We ran HSE06, with the vacuum from r²SCAN+rVV10 on the (100) surface plane of RaWS4 (space group I-4) and found that its ionisation energy by HSE06 at the most stable face is 6.66 eV and its electron affinity by HSE06 is 4.13 eV.

When the (001) surface of LiBiO2 (space group P4/nmm) is calculated with HSE06, with the vacuum from r²SCAN+rVV10, the ionisation energy by HSE06 at the most stable face is 4.52 eV and the electron affinity by HSE06 is 2.89 eV.

We ran HSE06, with the vacuum from r²SCAN+rVV10 on the (110) surface plane of Ga2SeS2 (space group Imm2) and found that its ionisation energy by HSE06 at the most stable face is 5.98 eV and its electron affinity by HSE06 is 4.30 eV.

When the (100) surface plane of Zn2GeSe4 (space group I-4) is calculated with HSE06, with the vacuum from r²SCAN+rVV10, the ionisation energy by HSE06 at the most stable face is 7.11 eV and the electron affinity by HSE06 is 5.06 eV.

We ran HSE06, with the vacuum from r²SCAN+rVV10 on the (0001) surface plane of CaLu2Se4 (space group R-3m) and found that its ionisation energy by HSE06 at the most stable face is 7.14 eV and its electron affinity by HSE06 is 4.80 eV.

We ran HSE06, with the vacuum from r²SCAN+rVV10 on the (100) surface of Tl3AsS4 (space group I-43m) and found that its ionisation energy by HSE06 at the most stable face is 5.93 eV and its electron affinity by HSE06 is 3.97 eV.

We ran HSE06, with the vacuum from r²SCAN+rVV10 on the (103) surface plane of CdGa2S4 (space group I-42m) and found that its ionisation energy by HSE06 at the most stable face is 7.25 eV and its electron affinity by HSE06 is 4.38 eV.

When the (010) surface plane of KBiO2 (space group C2/c) is calculated with HSE06, with the vacuum from r²SCAN+rVV10, the ionisation energy by HSE06 at the most stable face is 4.27 eV and the electron affinity by HSE06 is 1.66 eV.

We ran HSE06, with the vacuum from r²SCAN+rVV10 on the (001) surface of Ra2Ca2Bi2O (space group I4/mmm) and found that its ionisation energy by HSE06 at the most stable face is 2.72 eV and its electron affinity by HSE06 is 1.80 eV.

We ran HSE06, with the vacuum from r²SCAN+rVV10 on the (110) surface of TlAsS3 (space group Immm) and found that its ionisation energy by HSE06 at the most stable face is 6.48 eV and its electron affinity by HSE06 is 4.53 eV.

We ran HSE06, with the vacuum from r²SCAN+rVV10 on the (0001) surface of GaAlS3 (space group R-3m) and found that its ionisation energy by HSE06 at the most stable face is 7.91 eV and its electron affinity by HSE06 is 5.18 eV.

We ran HSE06, with the vacuum from r²SCAN+rVV10 on the (001) surface plane of AgBiO2 (space group P2_1/m) and found that its ionisation energy by HSE06 at the most stable face is 5.50 eV and its electron affinity by HSE06 is 3.29 eV.